Calculated properties

According to HSE06 hybrid DFT, Zn2TeSe (I-42d) has a computed smallest valence-to-conduction band separation at the same k-point of 2.29 eV. In the lab, ZnSe0.5Te0.5 (alloy, F-43m) shows a band gap of 2.12 eV.
According to HSE06 hybrid DFT, RbAcZr2O6 (Pmn21) has a computed smallest valence-to-conduction band separation at the same k-point of 4.97 eV.
According to HSE06+D3, Sn2SeBr2 (R-3m) has a computed smallest valence-to-conduction band separation at the same k-point of 1.13 eV, a ρ_calc of 5.27 g/cc and an E_hull (compound itself excluded from the hull) of 69 meV atom⁻¹.
At the HSE06 hybrid DFT level, Ge2SbTe3Cl (R3m) shows a computed smallest valence-to-conduction band separation at the same k-point of 1.05 eV.
At the r2SCAN meta-GGA level, ScO(OH) (R3m) shows a computed smallest valence-to-conduction band separation at the same k-point of 5.59 eV.
According to HSE06 hybrid DFT, In4SnS4 (Pa-3) has a computed smallest valence-to-conduction band separation at the same k-point of 2.19 eV.
According to PBE0, lithium orthoniobate (I-43m) has a computed smallest valence-to-conduction band separation at the same k-point of 6.41 eV and a ρ_calc of 4.00 g/cc.
At the r²SCAN+rVV10 level, Rb3Cu3P2 (R-3m) shows a computed smallest valence-to-conduction band separation at the same k-point of 1.56 eV.
At the HSE06 hybrid DFT level, KPt2Se3 (R-3m) shows a computed smallest valence-to-conduction band separation at the same k-point of 1.62 eV.
At the HSE06 hybrid DFT level, pyrite-type ruthenium disulfide (Pa-3) shows a computed smallest valence-to-conduction band separation at the same k-point of 2.12 eV. In the lab, it shows a smallest direct gap of 1.85 eV.
At the HSE06 hybrid DFT level, Li4MgSb2 (R-3m) shows a computed smallest valence-to-conduction band separation at the same k-point of 1.39 eV.
At the HSE06+D3 level, PtSbP (P213) shows a computed smallest valence-to-conduction band separation at the same k-point of 1.29 eV, a ρ_calc of 10.68 g/cc and an E_hull (compound itself excluded from the hull) of 78 meV atom⁻¹.
According to HSE06 hybrid DFT, RbGaSiF6 (F-43m) has a computed smallest valence-to-conduction band separation at the same k-point of 6.63 eV.
According to HSE06 hybrid DFT, Cs2K2HgS2 (P3m1) has a computed smallest valence-to-conduction band separation at the same k-point of 2.09 eV.
According to HSE06 hybrid DFT, Bi2S3 (P-3m1) has a computed smallest valence-to-conduction band separation at the same k-point of 1.37 eV. Measurements on Bi2S3 (Pnma) find a smallest direct gap of 1.7 eV (electrodeposited film).
According to HSE06 hybrid DFT, Mg2CdAs2 (I-42d) has a computed smallest valence-to-conduction band separation at the same k-point of 1.36 eV.